Simulation summary

formula, symmetry, system, functional, remark, substitution energy [eV]
I2 S2 Zr1, -, "Se-for-I substitution (Se_I) in a sheet, 1 in 12", DFT (r2SCAN), -, 1.46
Co3 Ir1 Ru2, Amm2, "In-for-Ru substitution (In_Ru) (site 1 of 2), 1 in 12", DFT (r2SCAN), -, 0.31
Al9 Ca2 La1, R-3m, "Ba-for-La substitution (Ba_La), 1 in 4", DFT (r2SCAN), -, 1.08
C1 Cd1 F1 O3 Rb1, P-6c2, "Na-for-Rb substitution (Na_Rb), 1 in 6", DFT (r2SCAN), -, 0.63
Al5 Ga1 P6, P31m, "Si-for-P substitution (Si_P) (site 2 of 3), 1 in 18", DFT-PBEsol, -, 2.66
B4 Nb3 Ti1, Pmm2, "Ga-for-B substitution (Ga_B) (site 4 of 4), 1 in 16", PET-OMat-S (machine-learned potential), -, 2.26
tetragonal YC2, I4/mmm, "Ge substituting for C, 1 in 16", DFT-PBEsol, -, 1.68
Lu2 O7 Si2, C2/m, "Re-for-Si substitution (Re_Si), 1 in 6", DFT-PBEsol, doubtful: two programs disagree under PBEsol, 7.41
Nb2 Rh3 Ta1, P4/mmm, "Hf-for-Ta substitution (Hf_Ta), 1 in 4", DFT (r2SCAN), -, -0.22
zincblende InAs, -, "Ti-for-In substitution (Ti_In), 1 in 16", SOGGA, doubtful: it includes the strain energy of another functional's geometry, 0.43
B1 Hf4 N2, Cmcm, "O-for-N substitution (O_N), 1 in 12", DFT (r2SCAN), -, -1.32
6H-BaRuO3, P63/mmc, "Au substituting for Ru (site 2 of 2), 1 in 6", r²SCAN+rVV10, -, 3.59
Cu2SiS3, Fdd2, "O substituting for S (site 3 of 3), 1 in 12", MACE-MPA-0 (machine-learned potential), -, -2.38
Al3 N7 Sc4, Cm, "O-for-N substitution (O_N) (site 4 of 7), 1 in 21", SCAN+rVV10, doubtful: it includes the strain energy of another functional's geometry, -2.72
Ge3 Si10 Sn1, R3m, "Sb-for-Ge substitution (Sb_Ge) (site 2 of 3), 1 in 9", DFT (r2SCAN), -, 1.18
LaCuO2, P63/mmc, "Ni substituting for Cu, 1 in 8", hybrid DFT (HSE06), doubtful: it includes the strain energy of another functional's geometry, 0.32
Cl3 Sn1 Tl1, R3c, "Se-for-Cl substitution (Se_Cl), 1 in 18", AM05, doubtful: it includes the strain energy of another functional's geometry, 1.82
Ge2 Si1 Ti6, P31m, "As-for-Si substitution (As_Si), 1 in 6", OFR2, doubtful: it includes the strain energy of another functional's geometry, -0.66
Sc3AsTe, P21/m, "La substituting for Sc (12-fold site), 1 in 18", hybrid DFT (HSE06), -, -0.29
Ba1 Fe1 La2 S5, I4/mcm, "Sb-for-Fe substitution (Sb_Fe), 1 in 4", DFT (r2SCAN), -, 2.75
Ti3Sb, I4/mmm, "Si substituting for Sb, 1 in 9", DFT-PBEsol, -, -0.37
Ga3 Sc5, C2/m, "Al-for-Ga substitution (Al_Ga) (site 2 of 2), 1 in 12", DFT (r2SCAN), -, 0.69
P2 Sc1 Zr1, P4/mmm, "Sb-for-P substitution (Sb_P) (next to 2 Sc and 4 Zr), 1 in 16", r²SCAN+SOC, -, 2.03
Cu5 Rh2, P-1, "Pt-for-Cu substitution (Pt_Cu) (next to 8 Cu and 4 Rh), 1 in 20", DFT (LDA), doubtful: it includes the strain energy of another functional's geometry, -0.26
Al1 Pd1, P2_13, "Pt-for-Pd substitution (Pt_Pd), 1 in 16", hybrid DFT (HSE06), -, -0.41
BaCrS2, P4/nmm, "Cs substituting for Ba, 1 in 8", mBEEF, doubtful: it includes the strain energy of another functional's geometry, 2.38
Ag1 Ni2 Sn4, R-3m, "Mn-for-Ni substitution (Mn_Ni), 1 in 8", PET-OMat-S (machine-learned potential), -, 1.01
As4 Cd2 Ge1, Pnma, "Mn-for-As substitution (Mn_As) (4-fold site), 1 in 16", optPBE-vdW, doubtful: it includes the strain energy of another functional's geometry, 2.08
Ag1 Au1 F6, P312, "Cd-for-Ag substitution (Cd_Ag), 1 in 6", AM05, doubtful: it includes the strain energy of another functional's geometry, -2.57
L12 TiAl3, Pm-3m, "Zr substituting for Ti, 1 in 8", DFT-PBEsol, -, -0.30
V2AlC MAX phase, -, "Ag-for-Al substitution (Ag_Al), 1 in 8", PET-OMat-S (machine-learned potential), -, 1.28
Zn2SiF8, C2/m, "Cl substituting for F (2-fold site), 1 in 24", DFT (r2SCAN), doubtful: it includes the strain energy of another functional's geometry, 3.23